First-principles data

1. hydrogen interstitial (H_i) in a-In-Ga-Zn-O with In:Ga:Zn = 1:1:2, -1 charge state, OH with O bonded to Zn×3 (1.90/2.03/2.19 Å), d(H···O) = 1.67 Å to the next O: DFT (r2SCAN) (remark: a learned potential made the glass; this method's wavenumbers just missed their lab check) O-H stretching frequency in the harmonic approximation 2992 cm-1, O–H distance 1.001 angstrom, QTAIM charge of H 0.62 e
2. H/Ge(001)-(2×1), H-covered everywhere but the reaction site, reaction SiH2CH3* → SiH* + CH4(g) (elimination from an adsorbed fragment; the group's CH3 leaves with one of its own H atoms) at the two atoms of one dimer (Ge-SiH2CH3 and Ge-H), 2.56 nm² supercell: HSE06-D3(BJ)//r²SCAN+rVV10 (remark: not checked against measurements) overall reaction energy, products separated 1.76 eV, surface reaction energy excluding product desorption 1.55 eV, desorption energy of the gaseous product 0.21 eV
3. MoSi$_2$(112) surface reaction MoCl$_5$* → MoCl$_4$* + Cl* (tetragonal structure, Si-terminated slab, 16.9 at./nm² of preadsorbed Si), supercell area of 1.24 nm²: r²SCAN+rVV10//rev-vdW-DF2 (remark: the same calculation in rev-vdW-DF2 missed its lab check on clean surfaces' barriers; the layer has a lower arrangement that the search missed; the surface itself rearranges; counts from the reactant's rearranged layer; the top may be too high, as its layer is in a higher form than the reactant's) apparent activation barrier, referenced to the gas-phase reactant -2.99 eV, ΔE$_{TS}$ relative to the clean surface (gas-phase reference for both) 0.80 eV
4. Si(111):Cl, reaction GeCl2(g) + Cl* → GeCl3* (insertion in a surface bond) at a surface Si atom, cell area 1.15 nm²: transition-state theory on HSE06-D3(BJ)//r²SCAN+rVV10 with a CCSD(T) cluster correction (remark: not checked against measurements) log10 of the first-order rate constant in s⁻¹ for barrier crossing from the adsorbed state at 800 °C 3.2, log10 of the first-order rate constant in s⁻¹ for barrier crossing from the adsorbed state at 1000 °C 4.5